First-principles data

PtSe4 (P21/c) was studied in r2SCAN+rVV10, where its L* value equals 75, its a* equals -2, its CIE b* equals 0.00 and its C* equals 2.
Within r2SCAN, VFeNiPt (I-4m2) is found to have a real part ε1 of the complex permittivity for 633 nm light of 5.6 and an imaginary part of the dielectric function at 633 nm of 34.
monoclinic Sr₃UO₆ (tristrontium uranate) (P2₁/c, no. 14) was studied in r2SCAN, where its single-crystal elastic constant C44 equals 49.6 GPa, its single-crystal elastic constant C55 equals 43.4 GPa, its single-crystal elastic constant C66 equals 42.3 GPa, its single-crystal elastic constant C15 equals -2.3 GPa, its single-crystal elastic constant C25 equals -11.2 GPa and its single-crystal elastic constant C35 equals 14.0 GPa.
hexagonal ScCu₂Ga (P6₃/mmc, no. 194) was studied in r2SCAN, where its average QTAIM charge of Sc equals 1.59 e, its average QTAIM charge of Cu equals -0.70 e and its average QTAIM charge of Ga equals -0.19 e.
monoclinic K₂Co(SeO₃)₂ (C2/m, no. 12) was studied in r2SCAN+U, where its single-crystal elastic constant C44 equals 15.7 GPa, its single-crystal elastic constant C55 equals 15.8 GPa, its single-crystal elastic constant C66 equals 43.8 GPa, its single-crystal elastic constant C15 equals -1.4 GPa, its single-crystal elastic constant C25 equals 0.2 GPa and its single-crystal elastic constant C35 equals -0.1 GPa.
orthorhombic LiSi₂N₃ (Cmc2₁, no. 36) was studied in r2SCAN, where its elastic shear modulus equals 132 GPa, its Young's modulus equals 314 GPa, its Poisson's ratio equals 0.19, its ρ_calc equals 3.00 g/cm^3, its bulk modulus −V(∂P/∂V) equals 169 GPa and its elastic anisotropy index Aᵁ equals 0.09.
Within r2SCAN+rVV10, C12H11Cl2N3Zn (P-1) is found to have a CBM effective mass of 5.20 m_e.
triclinic C₁₀H₇O₅W (P1̄, no. 2) was studied in r2SCAN+rVV10, where its effective mass of electrons at an angle of 2° to [101̄] equals 1.8 m_e and its effective mass of electrons at an angle of 22° to [11̄1] equals 27 m_e.
Within r2SCAN, ScZrAs (P4/nmm) is found to have an imaginary dielectric function ε2 (interband only) at 0.5 eV of 48, an imaginary dielectric function ε2 (interband only) at 0.75 eV of 28, an imaginary dielectric function ε2 (interband only) at 1 eV of 20, an imaginary dielectric function ε2 (interband only) at 1.25 eV of 19, an imaginary dielectric function ε2 (interband only) at 1.5 eV of 22 and an imaginary dielectric function ε2 (interband only) at 2 eV of 11.
LaRuIrP2 (I-4m2) was studied in r2SCAN, where its average interband dielectric loss factor ε″ over the 800–2500 nm band equals 18.
triclinic C₁₆H₁₁F₃O (P1̄, no. 2) was studied in r2SCAN+rVV10, where its F 2p electron count per atom (filled states) equals 5.1 and its barycentre of the filled part of the F 2p band referenced to the valence band edge Ev equals -5.95 eV.
V5Mo2Al (I4/mmm) was studied in r2SCAN, where its orbital-resolved DOS at EF for V 3d (eV⁻¹ per V atom) equals 0.76, its orbital-resolved DOS at EF for Mo 4d (eV⁻¹ per Mo atom) equals 0.41 and its orbital-resolved DOS at EF for Al 3p (eV⁻¹ per Al atom) equals 0.047.
Within r2SCAN+rVV10, trigonal KTlPaBr₆ (P3̄1c, no. 163) is found to have a magnetic moment on the protactinium atom of 0.97 Bohr magnetons.
Within r2SCAN shifted to the HSE06 gap, rhombohedral Bi₂CdHfO₆ (R3, no. 146) is found to have a long-wavelength refractive index of 2.26, an electronic part of the relative permittivity (εel) of 5.10, a n at 589 nm of 2.34, a Δn(λ → ∞) of 0.063, a double refraction for 589 nm light of 0.077 and an Abbe number of 21.
Within r2SCAN, Ni6RhPd (P4/mmm) is found to have an average Bader volume of Ni of 10.7 Å^3, an average Bader volume of Rh of 14.5 Å^3 and an average Bader volume of Pd of 14.7 Å^3.
Within r2SCAN, hexagonal ZrNiAuAl (P6̄m2, no. 187) is found to have an imaginary dielectric function ε2 (interband only) at 0.5 eV of 18, an imaginary dielectric function ε2 (interband only) at 0.75 eV of 25, an imaginary dielectric function ε2 (interband only) at 1 eV of 32, an imaginary dielectric function ε2 (interband only) at 1.25 eV of 19, an imaginary dielectric function ε2 (interband only) at 1.5 eV of 15 and an imaginary dielectric function ε2 (interband only) at 2 eV of 16.
Within r2SCAN, orthorhombic SrCuPu₂N₄ (Cmcm, no. 63) is found to have a dNN(Cu–N) of 1.95 Å, a dNN(Pu–N) of 2.24 Å and a dNN(Sr–N) of 2.63 Å.
orthorhombic ZnNi₂TeO₆ (Pnnm, no. 58) was studied in r2SCAN+U shifted to the HSE06 gap, where its direct optical absorption onset E_onset at 1 μm⁻¹ equals 3.51 eV, its computed onset energy in excess of the band gap Eg equals 0.40 eV, its direct optical absorption onset E_onset at 10 μm⁻¹ equals 4.73 eV, its direct contribution to the absorption coefficient at 589 nm equals 0.00 per μm and its ideal solar cell efficiency for a 0.5 μm thick absorber with direct absorption only equals 1.3 %.
Within r2SCAN, WMnNi6 (P4/mmm) is found to have a magnetization M of 0.00 μB per atom.
Within r2SCAN, CaMg2Ge2 (I4/mmm) is found to have a ΔEf of -0.47 eV atom⁻¹.
triclinic SrMgNi(PO₄)₂ (P1̄, no. 2) was studied in r2SCAN+U, where its magnetization M equals 0.00 μB per atom.
Within r2SCAN + spin-orbit coupling, triclinic C₁₄H₁₆Cl₂PtS₂ (P1̄, no. 2) is found to have a spin splitting of the valence band of 0.00 meV, a k-linear spin-splitting coefficient of the valence band of 0.00 eV Å, a conduction-band spin splitting of 0.00 meV and a k-linear conduction-band spin-splitting coefficient of 0.00 eV Å.
orthorhombic La₂RhIrGa₄ (Amm2, no. 38) was studied in r2SCAN, where its Drude plasma frequency equals 3.75 eV, its rms band velocity at the Fermi level equals 4.18 ×10⁵ m/s, its product of electrical resistivity ρ and carrier mean free path λ equals 15.7 ×10⁻¹⁶ Ω m², its ωp,min equals 3.48 eV, its largest principal value of ωp equals 3.87 eV and its figure of merit ρλ along the optimal transport axis equals 14.6 ×10⁻¹⁶ Ω m².
tetragonal Ca₂MnCu₃Ge₄ (P4̄m2, no. 115) was studied in r2SCAN, where its magnetization M equals 0.33 μB per atom.